DFT results

[r2SCAN] La10Sn4O3 in I4/mmm: plasma frequency = 3.10 eV, rms Fermi velocity = 3.41 ×10⁵ m/s, resistivity times mean free path = 18.6 ×10⁻¹⁶ Ω m², lowest plasma frequency = 1.82 eV, highest plasma frequency = 3.58 eV, resistivity times mean free path along best axis = 14.2 ×10⁻¹⁶ Ω m²
[r2SCAN] InAl5 in C2/m: formation energy = 0.12 eV per atom